Simulation summary

TaMoSiC3 (P3m1) by DFT (PBEsol) → lowest zone-center optical phonon frequency (negative if imaginary) 76.81 1/cm
Cd3Hg2ZnS6 (cadmium mercury zinc sulfide) (P3m1) by DFT (PBEsol) → C33 105.6 GPa, C44 15.66 GPa, ν_VRH 0.369, longitudinal wave velocity of the polycrystalline aggregate 3.875 km s⁻¹, isotropic aggregate VS 1.768 km s⁻¹, elastic-constant Debye temperature TD 205.7 K